Crystal	Symmetry	Method	Remark	Calculated energy band gap [eV]	experiment
Zn2TeSe	R3m	HSE06	-	1.51	ZnSe0.5Te0.5 (alloy, F-43m): band gap 2.12 eV
14H-SiC	P3m1	DD-RSH-CAM	-	2.93	SiC (6H, P63mc): band gap 2.86 eV (298 K, indirect)
RbAs3O8	C2/c	HSE06	-	4.68	-
ordered In$_{1.5}$Al$_{0.5}$O$_3$	R$\bar{3}$	evGW0	-	4.01	-
Nb2Si	I4/mcm	PBEsol	-	0.00	-
Sb$_4$Te$_2$S	R$\bar{3}$m	HSE06	-	0.00	-
Bi$_2$SeS$_2$	Pnma	HSE06	-	1.81	-
ordered Mg$_{0.5}$Hg$_{0.5}$Se	I$\bar{4}$2d	HSE06	-	1.69	-
MoTeSe	P$\bar{3}$m1	DD-RSH-CAM with spin-orbit coupling	-	0.86	-
BaSrZr2O6	P4/mmm	HSE06	-	4.79	-
PrCuO2	R-3m	r²SCAN	4f levels left out	2.58	-
AuPS$_4$	P$\bar{1}$	r²SCAN+rVV10	-	1.15	-
Cs$_2$CaH$_4$	I4/mmm	r²SCAN+rVV10	-	3.36	-
Nb$_2$VO$_6$	P4$_2$/mnm	r²SCAN	-	0.13	-
Mg2TiO4	I4/mmm	HSE06	-	3.15	-
Gd$_2$SiI$_2$	R$\bar{3}$m	HSE06	-	0.51	-